Calculated properties

1. MoReSe2S2, free-standing 2D crystal: r²SCAN (remark: doubtful: it includes the strain energy of another functional's geometry) ΔE_mix vs. isostructural 2D MoReS4 and 2D MoReSe4 -1.692 meV per atom